## Ag solute at the CSL-matched Cu(111)‖W(110) interface, interfacial solute density of one atom per 1.11 nm², 10:8 surface cells in coincidence at 5.3°, tungsten layer strained by -0.3% and -2.3%
r2SCAN meta-GGA results
remark: not checked against measurements; an idealized interface, with no sites tried inside the W; the conductor would break within itself first
ΔE_seg^s, bulk Cu substitutional site → Cu fracture surface (negative if segregation is favored): -0.60 eV

## Ge segregant at the Ti-terminated Cu(111)/TiN(111) coincidence interface, Γ = 1/0.66 atoms/nm², 4:3 interface supercell, twisted by 30°, TiN lattice strained -2.4% and -2.4%
r2SCAN meta-GGA results
remark: not checked against measurements; an idealized interface, with no sites tried inside the TiN; the conductor would break within itself first
ΔE_seg^s, bulk Cu substitutional site → Cu fracture surface (negative if segregation is favored): -0.83 eV

## Ar at the coincidence interface of Cu(111) with Ru(0001), one solute atom per 0.72 nm², matched at 13:12 surface cells, rotated by 16.1°, Ru strained by -2.7% and -2.7%
r2SCAN meta-GGA results
remark: not checked against measurements; an idealized interface, with no sites tried inside the Ru; the conductor would break within itself first
impurity segregation energy at the cleaved Ru surface with respect to a substitutional site in the Cu bulk (negative values favour segregation): -6.03 eV

## phosphorus solute at the Σ7 CSL symmetric tilt boundary (321)[-111] in fcc copper, 0.96 nm² per solute atom
r2SCAN meta-GGA results
remark: not checked against measurements
E_seg^FS (substitutional site in bulk Cu → most stable site on either fracture surface, negative = bound): -1.52 eV